1. lead zinc selenide Pb₅ZnSe₆ (C2/m, No. 12): vdW-DF2 m_h* (harmonic average over directions) 0.328 m_0
2. Hf2FeN (P63/mmc): PBEsol net magnetic moment μ 0.17 μB/atom
3. Ca-Zn-Cd compound Ca₃Zn₃Cd (Imm2, No. 44): PET-OMAD-S (machine-learned potential) volume 24.3 Å^3/atom
4. lanthanum zinc cadmium arsenide La₄ZnCdAs₈ (I-42m, No. 121), uniaxially strained by +1% along [100]: PBEsol volume 23.9 Å^3/atom
5. I₂Br (C2, No. 5), uniaxially strained by -1% along [100]: HSE06+D3 (remark: doubtful: it relaxed to a cell whose proportions differ from the given one's by over 8%) computed energy band gap 2.25 eV
6. tin telluride SnTe₂ (P6₃mc, No. 186), (0001) plane strained biaxially by -3%: SCAN density of states N(E) averaged over approximately E_F ± 0.2 eV 0.390 states/eV per atom
7. Ta-Pt compound TaPt₃ (Pm-3m, No. 221): PET-OMat-S (machine-learned potential) G_VRH 60.45 GPa, Young's modulus (Voigt–Reuss–Hill average) 169.2 GPa, elastic stiffness coefficient c11 342.0 GPa, elastic stiffness coefficient c12 251.4 GPa, elastic stiffness coefficient c44 73.33 GPa, Poisson's ratio (Hill) 0.400
8. Si₇Ge₂Sn₅ (R3m, No. 160): PBEsol volume 25.3 Å^3/atom
9. aluminum tungsten oxide Al₂W₂O₇ (C2/m, No. 12), at p = 5 GPa: HSE06 (remark: doubtful: it relaxed to a cell whose proportions differ from the given one's by over 8%) volume 10.4 Å^3/atom
10. hafnium vanadium carbide HfV₂C₂ (Immm, No. 71): MS-B86bl density of states N(E) averaged over approximately E_F ± 0.2 eV 0.338 states/eV per atom
11. Nb₂SbO₇F (Cmmm, No. 65): HSE06 largest F–ligand distance in the first coordination shell 2.099 Å
12. Ba-La-Cu compound BaLa₂Cu (R-3m, No. 166): PET-OMat-S (machine-learned potential) (remark: doubtful: it relaxed to a cell whose proportions differ from the given one's by over 8%; without LO-TO splitting) highest-frequency Γ mode without LO–TO splitting 128 cm⁻¹
13. Ba2IrCoCd4 (Amm2): PBEsol volume 24.4 Å^3/atom
14. titanium oxide Ti₂O₃ (Ia-3, No. 206), cell parameters taken from Mn₂O₃: PBEsol bulk elastic modulus 218 GPa; vs experimental value: unstrained Ti2O3 (α-Al2O3 type, R-3c): bulk modulus 206.44 GPa (296 K, isothermal, Hill average of single-crystal constants, ultrasonic pulse)
15. BaCaSbH (P6₃mc, No. 186): PBEsol θ_D from elastic constants 194.6 K
16. SrHfGe₂O₆ (F-43m, No. 216): MACE-MPA-0 (machine-learned potential) volume 12.4 Å^3/atom